Simulation summary

| formula | space group | system | method | remark | result |
|---|---|---|---|---|---|
| Ca6Pd5RhF24 (calcium palladium rhodium fluoride) | #69 | - | HSE06 | the magnetic order is undecided | total magnetic moment per atom 0.03 μB per atom |
| Cu4PdAl5O10 (copper palladium aluminum oxide) | #166 | double counting: following, bands: pbesol, kelvin: 600 | PBEsol+DMFT at 600 K | - | spectral weight on magnetic ions normalised to the total at the poorer edge of the DMFT energy gap, assigned 0 if there is no gap or a broad band sets it 0.00 % |
| Fe2AlIrO6 (iron aluminum iridium oxide) | #58 | - | r²SCAN | - | largest atom-resolved magnetic moment 3.50 μ_B; net magnetization 0.00 T; E(lowest non-FM order) − E(FM) -344 meV per magnetic atom |
| Fe2F7 | Imma | - | r2SCAN+U | - | average volume per atom 13.7 Å³/atom |
| Mn2Be17 intermetallic | #166 | - | r²SCAN | - | largest atom-resolved magnetic moment 3.20 μ_B; net magnetization 0.39 T; modulus of the electron spin polarization P(EF) 36 %; E(lowest non-FM order) − E(FM) 143 meV per magnetic atom |
| NiMnTi2N4 (nickel manganese titanium nitride) | #123 | - | PET-OMat, harmonic, on a structure that the potential relaxed and DFT didn't | - | lowest Γ-point optical phonon frequency from a machine-learned potential (negative if imaginary) -47 cm⁻¹; maximum phonon frequency at Γ from a machine-learned interatomic potential (no NAC) 553 cm⁻¹; lowest vibrational wavenumber among modes that double the unit cell (machine-learned force field, negative when imaginary) 26 cm⁻¹; frequency of the most unstable phonon mode with a machine-learned interatomic potential (negative, or 0 if all modes are stable) -47 cm⁻¹; highest phonon frequency from a machine-learned interatomic potential 640 cm⁻¹ |
| InZr3N5 | Cm | - | r²SCAN | - | average volume per atom 13.5 Å³/atom |
| NiHfSe4 (nickel hafnium selenide) | #164 | - | r2SCAN+rVV10 | the magnetic order is undecided | total magnetic moment per atom 0.01 μB per atom |
| Na3MoO4F | #62 | - | r2SCAN+rVV10 | - | rigidity modulus 24 GPa; E-modulus 61 GPa |
| K3BI6 | #12 | - | r²SCAN | - | average volume per atom 47.0 Å³/atom |
| AuGeN | #11 | - | r²SCAN | - | formation energy per atom 0.00 eV/atom |
| BiRhRuO6 | P2/c | - | r2SCAN+rVV10 | - | largest atom-resolved magnetic moment 1.04 μ_B; net magnetization 0.00 T; modulus of the electron spin polarization P(EF) 0.00 %; E(lowest non-FM order) − E(FM) -52 meV per magnetic atom |